MnFe6Si (space group Pm-3), (111) surface
functional: r2SCAN
work function φ: 3.81 eV

Cr₄Nb₉S₁₆(201̄) surface (space group C2)
functional: r2SCAN
work function φ: 4.27 eV

Co5Ga4As2 (space group R-3m)
functional: r2SCAN
bulk modulus B: 50 GPa

BeWO₄ (beryllium tungstate) (space group F4̄3m)
functional: r2SCAN
density ρ: 3.58 g/cc
energy above the convex hull of competing phases: 45 meV per atom
atomisation energy per atom: 6.34 eV/atom

ScCo2As (space group Fm-3m), compare: mixture
functional: PBEsol against the same mixture relaxed again
formation energy with respect to competing phases (PBEsol): 258 meV per atom

Re₃C₂ (space group P6̄m2)
functional: r2SCAN
average volume per atom: 10.9 A^3/atom

CrICl (space group Pmmn)
functional: r²SCAN+rVV10
maximum atomic magnetic moment μ_max: 3.50 μB
net magnetization: 0.00 T
energetic preference for ferromagnetism over the lowest-lying alternative ordering: -20 meV per magnetic atom

Na₄Se₂S (space group P4₂/mcm)
functional: r2SCAN
net magnetic moment μ: 0.00 Bohr magnetons per atom

Ca₃Cu₂O₄Cl₂ (space group I4/mmm)
functional: r²SCAN+rVV10
density ρ: 4.09 g/cc
energy above the convex hull of competing phases: -6 meV per atom
atomisation energy per atom: 4.92 eV/atom

GeAs (space group I4mm), (301) surface
functional: r2SCAN
surface formation energy: 0.35 J m-2

rutile vanadium dioxide (space group P4₂/mnm)
functional: PBEsol
average surface energy γ_avg of the Wulff particle: 0.51 J m-2
percentage of total facet area from the dominant form in the equilibrium morphology: 80 %
ECS flatness: 1
elongation of the equilibrium morphology: 2.59
formation energy at a particle size of 5 nm: -2.385 eV/atom

CsCo3In4 (space group R-3m)
functional: r²SCAN+rVV10
density ρ: 6.80 g/cc
energy above the convex hull of competing phases: 117 meV per atom
atomisation energy per atom: 3.32 eV/atom
total density of states (TDOS) at E_F: 0.32 per eV per atom